{"formula": "cubic Y2O3", "case": "As_Y, on the 8a site with 6 O neighbours at a mean 2.28 Å", "xc": "r2SCAN meta-GGA", "nearest-neighbour As–O distance, charge state +2 [angstrom]": 1.91, "off-center displacement of As (charge state +2) [angstrom]": 0.00, "nearest-neighbour As–O distance, charge state 0 [angstrom]": 1.90, "off-center displacement of As (charge state 0) [angstrom]": 0.34}
{"formula": "otherwise passivated Si(001)-(2×1):Cl surface", "case": "reaction Ge2H6(g) → Ge2H5* + H* (dissociative adsorption) at the two atoms of one dimer (bare Si and bare Si), 2.36 nm² cell", "xc": "RPBE//r2SCAN+rVV10", "remark": "not checked against measurements", "energy change on reactant adsorption (adsorbed minus separated) [eV]": -0.06, "reaction energy ΔE (separated reactants → product) [eV]": -1.77}
{"formula": "dissociation of adsorbed cyclo[CH(SiI)CHCHCHCH] into adsorbed Cp and SiI on Si-terminated PtSi(011) (lattice parameters b < a < c)", "xc": "r2SCAN+rVV10//rev-vdW-DF2", "remark": "not checked against measurements", "reaction energy with each species adsorbed separately [eV]": 0.38}
{"formula": "gaseous Ga(OMe)2", "case": "name: dimethoxogallium", "xc": "binary-encounter-Bethe (BEB) theory on Hartree-Fock orbitals with an ωB97M-V threshold", "remark": "not checked against measurements", "electron collisional ionisation rate coefficient in a Maxwellian plasma with kT_e = 2 eV [m³/s]": 2.6e-16, "electron collisional ionisation rate coefficient in a Maxwellian plasma with kT_e = 3 eV [m³/s]": 2e-15, "electron collisional ionisation rate coefficient in a Maxwellian plasma with kT_e = 5 eV [m³/s]": 1.3e-14, "electron collisional ionisation rate coefficient in a Maxwellian plasma with kT_e = 10 eV [m³/s]": 7e-14}
{"formula": "NiSi", "sg": "Pnma, orthorhombic", "case": "Co_Ni", "xc": "optB86b-vdW on r2SCAN geometries", "remark": "not checked against measurements", "heat of solution of cobalt (references: bulk Co and bulk Ni) [eV]": -0.22}
{"formula": "the gas-phase dissociative ionization e⁻ + CH2FCHF → CH2FCF + H⁺ + 2 e⁻", "case": "parent molecule: 1,2-difluoroethyl radical", "xc": "r2SCAN-D4//ωB97X-D3(BJ)", "remark": "not checked against measurements", "thermochemical onset at 0 K [eV]": 17.67}
{"formula": "pristine Mo(110) compared to a-SiO2 with a surface OH density of 4.1 per nm²", "case": "initial uptake of trimethylgallium with no inhibitor, precursor at 10 Pa", "xc": "transition-state theory on rev-vdW-DF2//r2SCAN+rVV10 (no better than guessing on published processes)", "remark": "this method missed its lab check on sticking probabilities; first steps on ideal surfaces, not a film's selectivity; one patch of a glass that a learned potential made; the slab has a lower form; this approach missed its lab check on selectivity; uptake on Mo(110) may be too high", "decadic logarithm of the uptake rate ratio r(Mo(110))/r(SiO2) at 150 °C": 1.4, "decadic logarithm of the uptake rate ratio r(Mo(110))/r(SiO2) at 250 °C": 2.1, "decadic logarithm of the uptake rate ratio r(Mo(110))/r(SiO2) at 350 °C": 2.6}
{"formula": "a free-standing (100) film of 5 cation layers cut from cubic (Fm-3m) HfO2", "case": "bare, held to its symmetry", "xc": "one-shot HSE06 on r2SCAN+rVV10 orbitals and geometries", "remark": "not checked against measurements; keeps its phase only while its symmetry is held; the k-mesh can miss a band edge", "ionization energy averaged over both surfaces [eV]": 8.32, "electron affinity averaged over both surfaces [eV]": 3.27, "calculated bandgap (counting any surface states) [eV]": 5.05}
{"formula": "acid dissociation C2H3O2S⁻ ⇌ C2H2O2S²⁻ + H⁺ in aqueous solution", "case": "ligand, in any protonation state: thioglycolate", "xc": "PBE0-D3(BJ)/SMD//B3LYP-D4 with no outer waters and a literature proton hydration energy", "remark": "the same calculation in ωB97M-V/SMD missed its lab check; the method's mean absolute error on like measurements is 3.8 log units", "ionisation constant pKa at 25 °C": 21.0}
{"formula": "amorphous InGaZnO4 of low density (5.53 g/cm³)", "case": "O atom (bonded to 2 In and 1 Zn; 3.09 Å from the defect) at an O vacancy (charge 0; the missing O was bonded to 3 In and 1 Zn; nearest metals In at 1.7 Å, Zn at 2.0 Å, In at 2.5 Å, In at 2.9 Å and In at 2.9 Å)", "xc": "r2SCAN meta-GGA", "remark": "such values missed their lab check; a learned potential made the glass", "oxygen-17 quadrupolar coupling C_Q [MHz]": 5.78, "quadrupolar asymmetry parameter ηQ": 0.40}
{"formula": "amorphous MoO3 slab with a surface OH density of 4.1 per nm², modeling the native oxide on molybdenum", "case": "MoO2Br2 adsorbed, 1.46 nm² cell", "xc": "ωB97M-V//r2SCAN+rVV10", "remark": "not checked against measurements; one patch of a glass that a learned potential made", "E_ads of the molecule (negative = bound) [eV]": -0.71}
{"formula": "initially bare Ni(100), after adsorbing 1.0 H per nm²", "case": "removal of one surface atom as Ni(g), 0.96 nm² cell", "xc": "RPBE//r2SCAN+rVV10", "remark": "not checked against measurements; an upper bound", "lowest-energy removal cost among the sites examined, any ligands taken off the surface [eV]": 4.58}